DFT results

low-cristobalite SiO<sub>2</sub>(101) (single-silanol coverage: 4.9 nm⁻²), band of the O-H stretch of OH bonded to Hf (the higher in wavenumber of 2 such; one mode per cell) at the reacting site after the step O-HfCl2(OH)* + H2O → O-HfCl(OH)2* + HCl (earlier: HfCl4 binds at O-H and loses Cl as HCl, then H2O replaces the grafted group's Cl with OH, releasing HCl), 1.6 nm² cell
functional: rev-vdW-DF2
remark: not checked against measurements; the product may have lower forms
IR intensity per cell with the field normal to the surface: 80 km/mol

bare silicon (001) surface with a 2×1 reconstruction, band of the scissor of SiH2 bonded to Si (mixed with the scissor of SiH2 bonded to two Si; one mode per cell) at the reacting site after the step Si2H6(g) → Si2H5* + H* (at the two atoms of one dimer (bare Si and bare Si)), 2.4 nm² cell
functional: r2SCAN+rVV10
remark: not checked against measurements; the product may have lower forms
IR intensity per cell with the field normal to the surface: 0.4 km/mol